DFT results

compound & space group & case & functional & remark & highest zone-center phonon frequency [cm-1] \\
\hline
CdS2SeZn2 & C222, no. 21 & biaxial ε∥ = +1.5%, (001) plane & HSE06 & without LO-TO splitting & 310 \\